BaNiIn4 (space group #63) by DFT-r2SCAN -> density of states at the Fermi energy 0.37 per eV per atom
TiVC (space group #122) by DFT-r2SCAN -> density of states at the Fermi energy 0.44 per eV per atom
Zr3TaC4 (space group #221) by DFT-r2SCAN -> density of states at the Fermi energy 0.20 per eV per atom
Y2In3Si (space group #25) by DFT-r2SCAN -> density of states at the Fermi energy 0.39 per eV per atom
Y6Mg5Ag (space group #65) by DFT-r2SCAN -> density of states at the Fermi energy 1.04 per eV per atom
ZrCo2Zn20 (space group Fd-3m) by DFT-r2SCAN -> density of states at the Fermi energy 0.27 per eV per atom
Re2N (space group #194) by DFT-r2SCAN -> density of states at the Fermi energy 0.33 per eV per atom
Mg14HfSn (space group #38) by DFT-r2SCAN -> density of states at the Fermi energy 0.43 per eV per atom
LaCu3Pd4O12 (space group #204) by r2SCAN+U -> density of states at the Fermi energy 0.24 per eV per atom
CuGe3As4 (space group #31) by DFT-r2SCAN -> density of states at the Fermi energy 0.17 per eV per atom
CrRh5As (space group #123) by DFT-r2SCAN -> density of states at the Fermi energy 0.79 per eV per atom
TaV5C4 (space group #12) by DFT-r2SCAN -> density of states at the Fermi energy 0.51 per eV per atom